Formula & Symmetry & System & Method & IP [eV] \\
\hline
GaTeCl (010) & Pnnm & - & r²SCAN+rVV10 & 6.78 \\
CaO$_2$ (001) & I4/mmm & - & r2SCAN & 5.63 \\
ScInS$_2$ (0001) & P6$_3$/mmc & - & r2SCAN & 4.72 \\
Ni$_2$Ta$_8$O$_{15}$ (20-1) & C2/c & - & r2SCAN & 4.06 \\
(HI)(I$_2$) & P2$_1$/c & (001) face & r²SCAN+rVV10 & 6.43 \\
Y$_6$VO$_{12}$ (21-31) & R-3 & - & r2SCAN & 5.89 \\
B & Pnnm & (112) surface & r2SCAN & 5.27 \\
Mg$_6$Ge$_2$Si (110) & Immm & - & r2SCAN & 3.37 \\
wurtzite-derived BeSiN$_2$ (120) & - & - & r²SCAN+rVV10 & 5.77 \\
double perovskite NiMnSc$_2$O$_6$ (111) & - & - & r²SCAN+U & 6.34 \\
BaLu$_2$Te$_4$ (100) & Pnma & - & PBEsol & 4.20 \\
CuIn$_3$P$_2$S$_2$ (001) & P-4m2 & - & r²SCAN+rVV10 & 6.29 \\
MgZnTe$_2$ (112) & P-4m2 & - & r²SCAN+rVV10 & 5.75 \\
Ti$_5$Te$_8$ (11-1) & C2/m & - & r2SCAN & 4.79 \\
RbPb$_2$F$_5$ (110) & I4/mcm & - & r²SCAN+rVV10 & 6.28 \\
AgInI$_4$ (11-1) & P2/c & - & r²SCAN+rVV10 & 6.15 \\
La$_3$Mn$_2$Sb$_3$O$_{14}$ (01-12) & R-3m & - & r2SCAN & 3.10 \\
Cd$_4$Se$_3$S (010) & Pmn2$_1$ & - & r²SCAN+rVV10 & 5.98 \\
Sb$_2$Te$_2$S (0001) & R-3m & - & r²SCAN+rVV10 & 5.01 \\
magnesite (MgCO$_3$) & - & (10-14) face & r²SCAN+rVV10 & 7.11 \\
YBO$_3$ (10-14) & R-3c & - & r2SCAN & 6.18 \\
Cu$_2$ZnGeSe$_2$S$_2$ (010) & Pmn2$_1$ & - & r2SCAN & 5.01 \\
CaTeO$_3$ (100) & P2$_1$ & - & r2SCAN & 6.02 \\
rock-salt SrO & Fm-3m & (100) surface & r²SCAN+rVV10 & 3.78 \\